Simulation summary

Formula, Symmetry, System, Method, Remark, Result
rutile TiO₂, #136, oxygen divacancy (v_O–v_O), r²SCAN, sensitive to the host's soft mode; v_O–v_O(+4) may not be converged, lowest energy found at a separation of 4.92 Å relative to the nearest-neighbor pair (charge state +4) 0.15 eV
cubic diamond (C), -, As–P defect pair (As_C–P_C), r²SCAN, -, lowest energy found at a separation of 2.52 Å relative to the nearest-neighbor pair (charge state +2) -1.99 eV; lowest energy found at a separation of 2.95 Å relative to the nearest-neighbor pair (charge state +2) -2.21 eV; lowest energy found at a separation of 3.56 Å relative to the nearest-neighbor pair (charge state +2) -2.22 eV